Computed values

crystal; space group; theory; p-type Fermi-level pinning energy above the valence-band maximum [eV]; EC − EF at the n-type doping limit [eV]
indium gallium oxide (InGaO3); R3c; the study of doping limits (r2SCAN, against HSE06's band edges); 1.07; -1.23
Ho2O4SiTe; Pbcm; the study of doping limits (r2SCAN, against HSE06's band edges); 0.06; 1.37